Simulation summary

Compound	Symmetry	Case	measured	Theory	Remark	Electron effective mass [electron masses]
Ca2InTaO6	I4/m, #87	-	-	LAK	-	0.44
B2NP	Cm	-	-	GFN1-xTB (tight binding)	-	2.53
CsLiSnN2	P-4m2, #115	-	-	r2SCAN	-	0.24
hexagonal yttrium orthoaluminate	P63/mmc, #194	-2.4% [1-100] uniaxial strain, lateral dimensions fixed	-	PBEsol	-	0.41
GeZnO2	R-3m, #166	-	-	r2SCAN	-	0.40
ordered SnS0.75Se1.25	Cm, #8	biaxial ε∥ = +2%, (100) plane	-	PBEsol+D3(BJ)	-	0.27
ordered Cd0.5Zn0.5Te	P3m1, #156	biaxial ε∥ = -0.75%, (0001) plane	-	PBEsol+D3	-	0.09
alpha-quartz germanium dioxide	P3221, #154	biaxial ε∥ = +1%, (0001) plane	-	LAK	-	0.39
LuAl2GaO6	R3, #146	-	-	PBE	-	0.36
Ga3B3N5As	Cm	+0.8% uniaxial strain along [100]	-	PBEsol	-	0.39
Al3As2Sb	I-4m2, #119	-0.75% [001] uniaxial strain	-	r2SCAN	-	0.35
titanium orthosilicate	F-43m, #216	-	-	PBE	-	3.70
rutile titanium dioxide	-	shear strain of +5.4% between the [110] and [001] directions	unstrained TiO2 (anatase, I41/amd): electron mass 1 m_e (smallest effective mass, slightly oxygen-deficient)	WC	doubtful	0.83
rhombohedral barium titanate	-	+1.6% (10-10) biaxial strain, out-of-plane dimension fixed	BaTiO3 (P4mm): electron mass 6.5 m_e (n-type)	WC	-	1.24
ordered InSe0.5S0.5	P-6m2, #187	-	-	PBE+D3	-	0.10
AlB4N3As2	Cm, #8	-	-	rev-vdW-DF2	doubtful	0.60